BEEF-vdW predicts that a neutral cobalt monovacancy (VCo) in GaCoZr$_4$ (space group P4/mcc, tetragonal) (24-atom host supercell, chemical potentials taken from the elemental phases) (remark: doubtful: it includes the strain energy of another functional's geometry) has a defect formation energy of 1.91 eV.

PBEsol gives neutral antisite aluminum on the scandium sublattice (AlSc) in Al$_6$ZrSc$_2$ (space group P6/mmm, hexagonal) (54-atom host supercell, chemical potentials taken from the elemental phases) a defect formation energy of 1.77 eV.

PET-OMAD-S (machine-learned potential) gives a neutral platinum monovacancy (v$_\text{Pt}$) in GaPtV$_6$ (space group Pm$\bar{3}$, cubic) (32-atom host supercell, chemical potentials taken from the elemental phases) a defect formation energy of 4.78 eV.

r2SCAN gives a neutral antimony monovacancy (VSb) (site 2 of 2) in La$_8$Sb$_5$Te (space group I$\bar{4}$, tetragonal) (28-atom host supercell, chemical potentials taken from the elemental phases) a defect formation energy of 4.16 eV.

PBEsol predicts that a neutral copper monovacancy (VCu) in Cu$_2$LiCsBr$_4$ (space group I222, orthorhombic) (32-atom host supercell, chemical potentials taken from the elemental phases) has a defect formation energy of 0.05 eV.

r2SCAN gives a neutral ruthenium monovacancy (VRu) in RuHf$_2$Si$_2$ (space group C2/m, monoclinic) (30-atom host supercell, chemical potentials taken from the elemental phases) a defect formation energy of 2.30 eV.

r2SCAN gives a neutral H interstitial in MgO (space group Ibam) (48-atom cell, Mg-rich) a defect formation energy of 2.50 eV.

r2SCAN predicts that a neutral carbon monovacancy (VC) (site 1 of 7) in Ta$_4$Hf$_3$C$_7$ (space group P1, triclinic) (42-atom host supercell, chemical potentials taken from the elemental phases) has a defect formation energy of 0.92 eV.

SG4 gives a neutral silicon monovacancy (VSi) (site 8 of 10) in GeSi$_{13}$C$_2$ (space group Cm, monoclinic) (32-atom host supercell, chemical potentials taken from the elemental phases) (remark: doubtful: it includes the strain energy of another functional's geometry) a defect formation energy of 1.68 eV.

PBEsol predicts that a neutral indium self-interstitial (In$_\text{i}$) in Al$_4$In$_2$P$_5$Sb (space group P3m1, trigonal) (36-atom host supercell, chemical potentials taken from the elemental phases) has a defect formation energy of 3.05 eV.

PBEsol predicts that a neutral titanium self-interstitial (Ti$_\text{i}$) in Ti$_2$HfMgO$_7$ (space group C2, monoclinic) (33-atom host supercell, chemical potentials taken from the elemental phases) (remark: doubtful) has a defect formation energy of 1.29 eV.

AM05 gives neutral antisite calcium on the indium sublattice (CaIn) in double perovskite InOsCa$_2$O$_6$ (40-atom host supercell, chemical potentials taken from the elemental phases) (remark: not the ground state; doubtful: it includes the strain energy of another functional's geometry) a defect formation energy of -3.33 eV.